Calculations on the 189Os Mössbauer effect in trigonal CaO6OsRa (space group P312) with r2SCAN yield a Mössbauer quadrupole coupling of osmium of -1.78 mm/s, a principal EFG component V_zz at the Os site of -2.50 ×10²¹ V/m² and an electric field gradient asymmetry η at the osmium nucleus of 0.00.

With G0W0 and the Bethe-Salpeter equation, for the lowest exciton, which may be dark or indirect, we obtain for α-V2O5 (space group Pmmn) (on the r2SCAN+rVV10 structure) (remark: estimated for the indirect exciton, with the direct one at 2.32 eV) a calculated E_g (optical) of 1.97 eV. In the lab, it shows a band gap of 2.3 eV.

With HSE06 + SOC, we obtain for electrons as charge carriers in 14H-CSi a maximum power factor divided by relaxation time at 300 K with a Seebeck coefficient magnitude of at least 100 μV/K of 6.5 ×10¹⁰ W/(m K² s).

With r2SCAN+rVV10, we obtain for tetragonal BeCd4Te5 (space group I-4) an rms displacement of Cd along c at 298 K of 0.144 Å, an rms vibrational amplitude of cadmium in a direction perpendicular to c at 298 K of 0.145 Å, an rms displacement of Be along c at 298 K of 0.125 Å, an rms vibrational amplitude of beryllium in a direction perpendicular to c at 298 K of 0.124 Å, an rms displacement of Te along c at 298 K of 0.120 Å and an rms vibrational amplitude of tellurium in a direction perpendicular to c at 298 K of 0.121 Å.

With r2SCAN, we obtain for Ca3Co(CN)3 (space group P63/m) (at 300 K) a lattice thermal conductivity κ_l in the c direction of 4.0 W m-1 K-1.

Calculations on rhombohedral Ir3Te8 (space group R-3) with r2SCAN+rVV10 yield a principal EFG component V_zz at the Ir site of 11.7 ×10²¹ V/m², an electric field gradient asymmetry η at the iridium nucleus of 0.75, a magnitude of the Ir quadrupole coupling constant of 231 MHz and a maximum iridium nuclear quadrupole resonance (NQR) frequency of 126 MHz.

With r2SCAN, we obtain for a nitrogen substitutional on oxygen neighboring a hafnium substitutional on aluminum in rhombohedral perovskite AlLaO3 a trap level E_t − E_v (+2/0) of 0.57 eV.

Calculations on monoclinic Br8H2TcTl (space group C2/m) with r2SCAN+rVV10 shifted to the HSE06 gap yield a direct optical absorption coefficient α at λ = 589 nm of 5.4 per μm.